Calculated properties

| Formula | Space group | System | Method | Result |
|---|---|---|---|---|
| CsMnC3N3 | Fm-3m | -0.75% uniaxial strain along [111] | r2SCAN meta-GGA | magnetic moment 0.12 μB per atom |
| CoNi₅Cu₄ | No. 123 | -0.8% uniaxial strain along [100] | r2SCAN meta-GGA | magnetic moment 0.39 μB per atom |
| Zr₃As₄ | No. 220 | - | SevenNet-l3i5 (machine-learned potential) | volume 19.5 Å³ per atom |
| SnSi₄C₅ | No. 8 | - | PET-OMat-S (machine-learned potential) | formation energy -0.01 eV per atom |